DFT results

[optB88-vdW//rev-vdW-DF2] Mo(CH2CHCH2)3 adsorbed on Mo(110) (remark: the same calculation in rev-vdW-DF2 missed its lab check): formation energy (against Mo(s), CH4(g) and H2(g)) = 5.76 eV
[optB88-vdW//rev-vdW-DF2] CHCHCHCHCCCHCH adsorbed on Si-terminated IrSi(011) (axes b < a < c) (remark: the same calculation in rev-vdW-DF2 missed its lab check): formation energy (against CH4(g) and H2(g)) = 9.35 eV
[rev-vdW-DF2] CH2CHC* on Ir(111) (remark: this method missed its lab check): formation energy (against CH4(g) and H2(g)) = 2.30 eV
[optB88-vdW//rev-vdW-DF2] CH3N(CH)CH3* on Co(0001) (remark: the same calculation in rev-vdW-DF2 missed its lab check): formation energy (against CH4(g), NH3(g) and H2(g)) = 2.57 eV
[rev-vdW-DF2] adsorbed CH3C(CH)O on Al/Rh-terminated RhAl(110) (remark: this method missed its lab check): formation energy (against CH4(g), H2O(g) and H2(g)) = 2.54 eV
[HSE06 hybrid DFT] F interstitial in amorphous In-Ga-Zn-O (In:Ga:Zn = 2:3:1), at a site where it rests at charge -1 as a fluoride ion, with F bonded to In at 2.21 Å, In at 2.23 Å, In at 2.44 Å, In at 2.46 Å, Fermi level at the conduction band minimum, against ½F2 (remark: a learned potential made the glass; not checked against measurements; one site in one model): formation energy (charge -1) = -2.90 eV
[rev-vdW-DF2] CH3C(CH2)C(CH2)(CH3)O* on Ru(0001) (remark: this method missed its lab check): formation energy (against CH4(g), H2O(g) and H2(g)) = 3.96 eV
[rev-vdW-DF2] Al(CH3)Cl adsorbed on the (100) facet of RuAl with Al as the terminating layer (remark: this method missed its lab check): formation energy (against Al(s), CH4(g), HCl(g) and H2(g)) = -1.31 eV
[r2SCAN meta-GGA] an interstitial O2 molecule in amorphous InGaZnO4 of low density (5.24 g/cm³), at a site beside a void where it rests at charge 0 as a triplet O2 molecule, with O bonded to no metal, and O bonded to no metal, Fermi level at the conduction band minimum, against O2 gas (remark: a learned potential made the glass; not checked against measurements, and a related check on crystals missed; without dispersion; one site in one model; in a larger cell the conduction band may take its electrons; includes a lasting rearrangement of the glass): formation energy (charge -2) = -0.19 eV
[optB88-vdW//rev-vdW-DF2] AlH(CH3) adsorbate on the NiAl(110) slab with mixed Al–Ni termination and a pre-existing Cl adlayer of 7.5 atoms/nm², slab area 0.94 × 10⁻¹⁴ cm² per cell (remark: the same calculation in rev-vdW-DF2 missed its lab check on clean surfaces): formation energy (against Al(s) and CH4(g)) = -1.01 eV, change in adsorption energy from the clean surface (positive if weaker) = -0.47 eV
[r²SCAN+rVV10//rev-vdW-DF2] CH3C(C)NCHC* on Ni(111) (remark: the same calculation in rev-vdW-DF2 missed its lab check): formation energy (against CH4(g), NH3(g) and H2(g)) = 6.72 eV
[r2SCAN meta-GGA] V_O defect in the interface region of a-Al2O3 on a-InGa3Zn2O8, 0.4 Å into the amorphous Al2O3 from interface 2, at a site bonded to 2 Al + 1 Ga + 1 In, Fermi level at the VBM of amorphous InGa3Zn2O8, against O2 molecules (remark: one site in one model; a nearby site is lower; a lower state of another sort isn't counted; not checked against measurements): formation energy (charge 0) = 5.71 eV
[r²SCAN+rVV10//rev-vdW-DF2] Al(N(CH3)2)I bound to the mixed Al–Sc termination of Al3Sc(111) (remark: the same calculation in rev-vdW-DF2 missed its lab check): formation energy (against Al(s), CH4(g), NH3(g), HI(g) and H2(g)) = -0.76 eV
[RPBE//rev-vdW-DF2] ZnCl adsorbed on W(110) (remark: the same calculation in rev-vdW-DF2 missed its lab check): formation energy (against Zn(s), HCl(g) and H2(g)) = -1.47 eV
[RPBE//rev-vdW-DF2] (CH3)3CNH adsorbed on the (110) facet of Mo5Si3 with Si as the terminating layer (remark: the same calculation in rev-vdW-DF2 missed its lab check): formation energy (against CH4(g), NH3(g) and H2(g)) = 3.08 eV
[r²SCAN+rVV10//rev-vdW-DF2] Ni(CO)2 on (010)-oriented NiSi with a mixed Ni/Si terminating layer (crystal axes chosen so that b < a < c) (remark: the same calculation in rev-vdW-DF2 missed its lab check): formation energy (against Ni(s), CH4(g), H2O(g) and H2(g)) = 2.79 eV